DFT results

Calculations on Fe on the Al site ($\mathrm{Fe_{Al}}$) in orthorhombic perovskite ScAlO$_{3}$ (1 in 8) with HSE yield a substitutional energy of 3.93 eV.
With HISS, we obtain for a neutral H interstitial in Pt5GaAs in P4/mmm (28-atom cell) a density of states within about 0.4 eV of the Fermi energy of 0.170 states/eV per atom.
In the lab, undoped Hf1 S3 (ZrSe3 type, P21/m) shows an optical gap of 1.95 eV (diffuse reflectance spectroscopy). With DD-PBE0, we obtain for Ir on the Hf site ($\mathrm{Ir_{Hf}}$) in Hf1 S3 in P2$_{1}$/m (25% Ir) (remark: doubtful) a computed largest gap near E$_{F}$ of 1.001 eV.
With r2SCAN-L, we obtain for Ag1 S1 Tl1 in Pnma a computed largest gap near E$_{F}$ of 0.594 eV and a computed HOMO-LUMO gap of 0.594 eV.
With GGA-PBEsol, we obtain for Cs2 Hg2 Sn1 Te4(010) in C2/m (9.4 Å film) a surface energy per unit area of 0.24 J m⁻².
Calculations on Cl on the F site ($\mathrm{Cl_{F}}$) (6-fold site) in K2NiF4-type K$_{2}$ZnF$_{4}$ (1 in 20) with HSE yield a substitutional energy of 2.57 eV.
With mBEEF, we obtain for a (100) thin film of Ca4 N1 Sb2 (about 10 Å thick (on the ordered crystal's own axes), with Ba for the outermost Ca) a density of states within about 0.2 eV of the Fermi energy of 0.753 states/eV per atom.
Calculations on a (10-10) thin film of Ag6 La1 Sr2 (about 14 Å thick ({11-20} on the underlying hexagonal axes)) with GGA-PBEsol yield a lattice parameter a of 3.836 angstrom, a b of 8.199 angstrom, an average nearest-neighbour interatomic distance of 2.896 angstrom and a thickness excluding van der Waals radii of 11.78 angstrom.